First-principles data

Task: estimate the DFT-HSE06 result for a neutral vanadium antisite on the W site (8-fold site) in Ti₂V₂W₃ [R-3m, No. 166] (28 atoms per supercell).
Answer: DOS near EF (about ±0.4 eV) 1.041 states/eV per atom

Task: estimate the r2SCAN+rVV10+SOC result for Hf₂TaAu [P4/mmm, No. 123].
Answer: DOS near EF (about ±0.4 eV) 0.824 states/eV per atom

Q: What does r2SCAN+SOC give for Ca2MgPt4Al3 [P-4m2]?
A: The DOS near EF (about ±0.4 eV) is 0.395 states/eV per atom.

Task: estimate the DFT-r2SCAN result for As_Sn (8-fold site) in La₂Rh₄AgSn₃ [C222, No. 21] (1 in every 9 substituted).
Answer: DOS near EF (about ±0.4 eV) 0.582 states/eV per atom

Task: estimate the DFT-r2SCAN result for Cs_Ba (site 1 of 2) in Ba₃InSb₂O₉ [P-3m1, No. 164] (x_Cs = 11.1%).
Answer: DOS near EF (about ±0.4 eV) 0.041 states/eV per atom

Q: What does optB88-vdW give for Ag_Pt (11-fold site) in Pt₇ZnSi₂ [I4/mmm, No. 139] (1 in every 21 substituted)?
A: The DOS near EF (about ±0.4 eV) is 0.383 states/eV per atom.

Task: estimate the DFT-PBEsol result for V_Al (q = 0) in Ti₂IrRhNi₂Al₂ [P-4m2, No. 115] (32 atoms per supercell).
Answer: DOS near EF (about ±0.4 eV) 0.764 states/eV per atom

Task: estimate the SCAN result for Hf_Al (q = 0) (site 2 of 3) in HfRh₆Al₅ [C2/m, No. 12] (36 atoms per supercell).
Answer: DOS near EF (about ±0.4 eV) 0.413 states/eV per atom